an SnS-type monolayer of SnSe, at +2% strain along the armchair axis with the other axis held, in a form with no polar shift, on the polar form's lattice by HSE06 on r2SCAN+rVV10 geometries (remark: not checked against measurements) -> energy relative to the polar phase 112.31 meV per 4-atom cell
SnS monolayer (SnS structure type), at +4% strain along the armchair axis with the other axis held, in a form with the cell's two metals shifted opposite ways, on the polar form's lattice by DFT (PBEsol) (remark: not checked against measurements) -> energy relative to the polar phase 32.49 meV per 4-atom cell
monolayer GeSe in the SnS structure, at -2% strain along the zigzag axis with the other axis held, in a form with the polar displacement turned along the zigzag axis, on the polar form's lattice by r2SCAN+rVV10 (remark: not checked against measurements; the gap closes away from the polar form, so it's sensitive to the k-mesh) -> energy relative to the polar phase 557.68 meV per 4-atom cell
monolayer GeS in the SnS structure, at -2% strain along the zigzag axis with the other axis held, in a form with the polar displacement turned along the zigzag axis, on the polar form's lattice by DFT (PBEsol) (remark: not checked against measurements) -> energy relative to the polar phase 100.94 meV per 4-atom cell
monolayer SnTe in the SnS structure, at +2% biaxial strain, in a form with the cell's two metals shifted opposite ways, on the polar form's lattice by r2SCAN meta-GGA (remark: not checked against measurements) -> energy relative to the polar phase 70.17 meV per 4-atom cell